* rhombohedral AlLaO₃, Ca dopant on a La site (Ca_La), ground-state configuration in each charge state: DD-r2SCAN (remark: rough, as the host's stress is far from linear; not checked against measurements) Ω_rel at q = 0 -1.6 Å³
* a-InGaZnO (In:Ga:Zn = 3:2:1), O atom (bonded to 3 In and 1 Ga; 3.99 Å from the defect) at interstitial H (charge +1; as a hydroxyl; nearest metals Ga at 2.3 Å, Zn at 2.5 Å, Ga at 2.7 Å, In at 2.7 Å and Ga at 3.0 Å): r2SCAN (remark: such values missed their lab check; a learned potential made the glass) electric quadrupole coupling constant C_Q of the O-17 nucleus 2.93 MHz, EFG asymmetry parameter η 0.83
* monoclinic HfO2 in P21/c, interstitial Ag, charge 0, spin 1/2, about C1 symmetry, nucleus: Hf with 7 O at 2.03 to 2.30 Å, 4.36 Å from the atom with the most spin: r2SCAN on HSE06 geometries (remark: hardly checked against measurements for such a metal; this charge is never the stable one; the orbital term is left out, and may be large; the isotropic part lacks core polarization) A_iso(¹⁷⁷Hf) 35.9 MHz, ¹⁷⁷Hf anisotropic hyperfine parameter b (A∥ = a + 2b) 0.89 MHz
* wz-AlN:Mg,Hf with 8.33% Mg and 8.33% Hf as percentages of all cation sites, (0001) film, ε_xx = ε_yy = -1%, single SQS cell (Al₄₀Mg₄Hf₄N₄₈), lowest unconstrained switching pathway found, 48 f.u. switched: HSE06 on r2SCAN+rVV10 geometries (remark: not checked against measurements) activation barrier for ferroelectric switching 85.4 meV per formula unit
* bare Cu(100), ordered monolayer of the sulfonic acid C10H5F17O3S (R-SO3H → RSO3* + ½ H2, R = 1H,1H,2H,2H-perfluorodecyl), 2.25 molecules per nm², 1 per cell: BEEF-vdW on rev-vdW-DF2 geometries (remark: this kind of calculation missed its lab check; such changes were mostly too negative) work-function modification Δϕ due to the coating -0.89 eV
* gaseous PtH2, name: platinum dihydride: binary-encounter-Bethe (BEB) theory on G0W0 levels//ωB97X-D3(BJ) (remark: not checked against measurements) electron-impact ionization rate constant (Maxwellian EEDF, T_e = 2 eV) 4.5e-16 m³/s, electron-impact ionization rate constant (Maxwellian EEDF, T_e = 3 eV) 3.1e-15 m³/s, electron-impact ionization rate constant (Maxwellian EEDF, T_e = 5 eV) 1.7e-14 m³/s, electron-impact ionization rate constant (Maxwellian EEDF, T_e = 10 eV) 7.2e-14 m³/s
* amorphous In-Zn oxide (In:Zn = 2:1), O atom (bonded to 3 In and 1 Zn; 3.46 Å from the defect) at an O vacancy holding two H (charge +2; as one H on metal and a hydroxyl; the missing O was bonded to 4 In; nearest metals In at 2.1 Å, In at 2.3 Å, In at 2.3 Å, In at 2.7 Å and Zn at 3.7 Å): r2SCAN (remark: such values missed their lab check; a learned potential made the glass) electric quadrupole coupling constant C_Q of the O-17 nucleus 1.73 MHz, EFG asymmetry parameter η 0.89
* adsorbed C₂H₄ on clean Cu₂O(111), intact molecule, surface coverage 0.81 nm^-2: rev-vdW-DF2//r2SCAN+rVV10 adsorption energy E_ads (negative = exothermic) -1.21 eV
* Mo in Im-3m, F-F pair (F off-centre on a vacant Mo site), 108-site supercell: PBEsol on rescaled r2SCAN geometries (remark: the same calculation in r2SCAN missed its lab check on indium's pairs in Cu and Ag; may include binding to the vacancy beside F; the two sharing one site, which wasn't tried, may be lower; the interaction reaches far, so further shells and periodic images may matter) binding energy of the lowest-energy configuration found (positive = attractive) 2.010 eV
* gas-phase ligand-exchange reaction MoF₅ + AlH(CH₃)₂ → MoHF₄ + Al(CH₃)₂F: r2SCAN-D4//ωB97X-D3(BJ) (remark: not checked against measurements) enthalpy of reaction at 298 K -95.2 kJ/mol
* Rh in #225, iodine atoms randomly occupying rhodium lattice sites, concentration of 5.8 per 100 host sites, no thermal vibrations, isotropic average: PBEsol + Kubo-Greenwood ρ_0 24.8 μΩ-cm, concentration-normalised residual resistivity of the defects 4.3 μΩ cm per % of sites
* O-site vacancy in amorphous quaternary In–Ga–Zn–O, In:Ga:Zn = 1:1:2: HSE06 (relaxed in HSE06) + transition-state theory with r2SCAN prefactors (remark: a learned potential made the glass; not checked against measurements) σ(E_a) of the defect diffusivity across samples, q = +2, T = 100–400 °C 0.19 eV
* otherwise H-passivated Si(001)-2×1 surface, reaction Si4H10(g) → Si2H5* + Si2H5* (dissociative adsorption) at neighbouring atoms of two dimers in one row (bare Si and bare Si), 2.36 nm² simulation cell: r2SCAN+rVV10 Si–Si interatomic distance in the product geometry, shorter of the two new bonds 2.34 Å, product Si-Si bond distance (longer of the two bonds formed) 2.36 Å
* adsorbed Ir monomer on Pt(111) stretched biaxially by 1.5%: RPBE (remark: not checked against measurements; functionals disagree on its spin) lowest hopping diffusion barrier 0.493 eV
* hexagonal La₂O₃, Al–Zr defect pair (Al_La–Zr_La), charge -1, atom: O with 1 Al at 1.77 Å, 1 Zr at 2.38 Å and 2 La at 2.48 to 2.49 Å, 1.8 Å from the defect: PBEsol ΔSCF on r2SCAN geometries (remark: such values missed their lab check) O 1s BE shift referenced to the same crystallographic site in the pristine host 0.43 eV, O 1s core-level shift with respect to the site-averaged pristine bulk value 0.56 eV
* gas-phase dissociative electron attachment e⁻ + Sb(NEtMe)2(OH) → Sb(NEtMe)(OH)⁻ + NEtMe: PBE0-D3(BJ)//ωB97X-D3(BJ) (remark: not checked against measurements) minimum energy thermochemically required for the reaction at 0 K 1.25 eV
* aqueous conversion of [Ba(C5H7O2)(H2O)7]⁺ (distorted capped square antiprismatic, singlet, ligand bound by 2 carbonyl O) to [Ba(C5H7O2)(H2O)5]⁺ (pentagonal bipyramidal, singlet, ligand bound by 2 carbonyl O), balanced by liquid water; ligand, in any protonation state: acetylacetonate: PBE0-D3(BJ)/SMD//B3LYP-D4 with no outer waters (remark: not checked against measurements) ΔG°(25 °C) -8.7 kJ/mol
* OH-terminated α-cristobalite SiO₂(101) with 4.9 single Si-OH groups per nm², band of the Si-O stretch of OH bonded to Si (mixed with the bend of OH bonded to Si; the lower in wavenumber of 2 such; 2 modes per cell) at the reacting site after the step O-SiH2I* + H2O → O-SiH2(OH)* + HI (earlier: SiH2I2 binds at O-H and loses I as HI), slab model with a cell area of 1.6 nm²: r2SCAN+rVV10 (remark: such values missed their lab check in r2SCAN+rVV10; the product may have lower forms) minimum harmonic wavenumber among the band's modes 871 cm-1, highest harmonic normal-mode frequency within the band 898 cm-1, harmonic frequency (E ⊥ surface) 894 cm-1, ω_harm (E ∥ surface) 887 cm-1
* RuSi in Pm-3m, under a constant hydrostatic pressure of 4 GPa, in tension along [111], other stresses relaxed, stress and strain counted from the hydrostatic state: r2SCAN minimum eigenvalue of the acoustic tensor at 5% tensile strain 85.8 GPa, minimum eigenvalue of the acoustic tensor at 7.5% tensile strain 77.7 GPa
* 7-cation-layer α-Al₂O₃(0001) slab (corundum, R3̄c) in vacuum, Miller indices w.r.t. a = 4.8, b = 4.8, c = 13.0 Å, 2 by 2 supercell, clean, 1 Ga_Al per 78 Å², dopants in the middle of the film: r2SCAN+rVV10 (remark: not checked against measurements) mean change on doping in the bond vectors of cation layer 1, counted from the surface, mean of both faces 0.00 Å, mean change on doping in the bond vectors of cation layer 2, counted from the surface, mean of both faces 0.01 Å, mean change on doping in the bond vectors of cation layer 3, counted from the surface, mean of both faces 0.01 Å, mean change on doping in the bond vectors of cation layer 4, counted from the surface, mean of both faces 0.02 Å
* Si/Ce co-doped tetragonal Hf₀.₅Zr₀.₅O₂ (P42/nmc) with 3.12% Si and 3.12% Ce on the cation sites, zero stress, one Hf₁₅Zr₁₅SiCeO₆₄ special quasirandom structure (SQS): r2SCAN (remark: not checked against measurements; the tetragonal cell is distorted, and is tetragonal only on average) average high-frequency dielectric constant ε_∞ 4.90
* molybdenite (MoS₂) in #194, F–N defect pair (F_S–N_S), 2H polytype, at the measured lattice, charge -1, Cs symmetry, local vibrational mode: the 2nd highest of 5: RPBE harmonic frequency 580 cm-1
* a-In-Zn-O (cation ratio In:Zn = 1:2), In atom (bonded to 5 O; 3.86 Å from the defect) at an O vacancy with one H 2.6 Å away (charge -1; as H on metal; the missing O was bonded to 2 In and 1 Zn; the metals nearest to the vacant site are Zn at 1.7 Å, In at 1.7 Å, In at 1.9 Å, In at 3.2 Å and Zn at 3.7 Å): LAK on r2SCAN geometries (remark: such values missed their lab check, which had only other elements; a learned potential made the glass; metals trap two of the electrons, and in HSE06 such forms are almost never as stable as charge +1) indium-115 quadrupolar coupling C_Q 188 MHz
* MgZnO₂ (Pmc21) with 12.5% of the Zn sites occupied by Mo (2.6×10²¹ cm⁻³), ordered alloy host, neutral periodic dopants, undoped r2SCAN lattice kept, Wyckoff site symmetry m, no SOC: LAK on r2SCAN geometries (remark: not checked against measurements; the host is distorted throughout the cell; another form is close in energy, and other methods may prefer it; the valence band edge is ill-defined) doping-induced shift of the lowest level of the split valence band edge (majority spin) -0.525 eV, share of the majority-spin VBM spectral weight carried by the lowest split level 13 %, ΔE_VBM (doped − undoped, 2nd-lowest sublevel, maj. spin) -0.065 eV, spectral weight of the second-lowest-energy component of the split valence band maximum in the majority-spin channel 38 %